DFT results

CeTl2P2S7 (space group P21/c, no. 14), on the r2SCAN+rVV10 structure / r²SCANh / calculated band gap E_g 2.69 eV